DFT results

LDA gives W2TaReS8 in #187 a magnetic moment of 0.00 μB/atom.